BEEF-vdW run on CoNi (P-6m2) finished: magnetic moment = 1.17 μB/atom [observed: Co0.5Ni0.5 (alloy, Fm-3m): saturation moment per atom 1.14 μB]
r2SCAN+rVV10 run on CsKAs2P (Fmmm), Ge_As, site fraction 1/12 finished: net spin moment of the cell = 1 μB, largest spin moment on one atom = 0.146 μB
PBEsol run on Co4Pt3 (I4/mmm) finished: volume = 12.6 Å³/atom
PBEsol0 run on Mg3Sn5O8 (P4mm), Ga_Sn (site 1 of 4), site fraction 1/10 finished: calculated widest gap near the Fermi level = 1.598 eV, calculated gap between filled and empty levels = 1.598 eV, net spin moment of the cell = 1 μB, largest spin moment on one atom = 0.126 μB
r2SCAN+D4 run on Ga2SiO5 (Cmcm) finished: mean electronic relative permittivity = 3.445, long-wavelength refractive index (mean over directions) = 1.856
r2SCAN+D4 run on Sr2CaO3 (P-3m1), Rb_Sr, site fraction 1/8 finished: substitution energy = 5.24 eV
PBEsol run on GdAl2Si2 (11-20) (P-3m1), 6.3 Å thick finished: work function = 4.00 eV
r2SCAN run on La4GeAs2 (I-42d), In_Ge, site fraction 1/4 finished: density of states within about 0.4 eV of the Fermi level = 0.763 states/eV per atom
PBEsol run on NiAg3In6 (P3m1), v_In[0] (next to 5 Ag and 6 In), 30 atoms per supercell finished: density of states within about 0.4 eV of the Fermi level = 0.337 states/eV per atom
LDA run on In4Ga3Sb7 (I-4m2), v_In[0] (site 2 of 2), relative to the pure elements, supercell of 28 atoms (remark: doubtful: it includes the strain energy of another functional's geometry) finished: formation energy = 2.58 eV
PBEsol run on Y2Sc4AlN7 (R-3m), neutral Y-on-Sc antisite (site 1 of 2), 42-atom cell, from the pure elements finished: formation energy = 0.86 eV
HSE06 run on Al2InGa3PAs5 (R3) finished: median energy of the optical transitions = 4.940 eV, energy of mixing from In3Ga3PAs5 and Al3Ga3PAs5 in the R3 structure = -0.563 meV/atom
HSE06 run on Cs2TeCl4Br2 (I4/mmm), v_Br[0], 36 atoms per supercell finished: mean outward shift of the defect site's first shell of neighbours = -0.265 Å, largest shift of a host atom = 0.265 Å
PBEsol run on MnCu2Ga (110) (Fm-3m), 6.2 Å thick finished: density of states within about 0.2 eV of the Fermi level = 0.433 states/eV per atom, largest spin moment on one atom = 3.678 μB
LDA run on C54 TiSi2 (110) (Fddd), 6.2 Å thick (remark: doubtful: it includes the strain energy of another functional's geometry) finished: surface energy = 2.30 J/m2
LDA run on La2Lu4IrTe2 (Amm2) finished: calculated band gap = 0.00 eV